* Ru(C₂H₅)Cl(CO)₃* + H* -> RuCl(CO)₃* + C₂H₆* on Ru (0001): harmonic transition-state theory on optB88-vdW//rev-vdW-DF2 (remark: the same calculation in rev-vdW-DF2 missed its lab check on barriers; a ligand is bound by another atom than usual) log10 of the forward rate constant in s⁻¹ at 200 °C, per site at unit coverages 0.7, log10 of the forward rate constant in s⁻¹ at 300 °C, per site at unit coverages 2.9, log10 of the forward rate constant in s⁻¹ at 400 °C, per site at unit coverages 4.4